Simulation summary

Cs2AlGaS4 (space group C2), -1.2% biaxial strain in the (001) plane by HSE06@PBE => calculated smallest valence-to-conduction band gap at the same k-point 4.368 eV
O4TiW (space group No. 65), -0.5% uniaxial deformation along [001] by DFT-PBEsol => density of states within about 0.2 eV of the Fermi energy 0.583 states/eV per atom, E_strain 0.283 meV atom⁻¹, σ (uniaxial, tension positive) -1.511 GPa
As3BiGa4 (space group No. 25) by DFT-PBEsol (remark: without LO-TO splitting) => highest Γ-point phonon frequency 258 cm^-1
NbTa2W3 (space group No. 35) by MACE-MPA-0 (machine-learned potential) => atomic volume 17.2 Å³/atom
Eu10Hg3Ru (space group No. 194) by PBE+U => magnetic moment 5.36 Bohr magnetons per atom
O5Si2Zn (space group No. 63) by SevenNet-l3i5 (machine-learned potential) => bulk modulus B_0 168 GPa
TaWMo2P4 (space group Cm), +1% biaxial strain in the (100) plane by DFT-PBE => lattice constant a 8.555 Å, lattice parameter b 3.289 Å, unit-cell edge length c 8.683 Å, density 9.335 g cm⁻³, mean nearest-neighbour distance 2.472 Å, shortest center-to-vertex distance in the Mo coordination polyhedron 2.468 Å
CoNiSnSi (space group P4mm) by DFT-PBEsol => mean Fermi velocity ⟨v_F⟩ 3.470 10⁵ m/s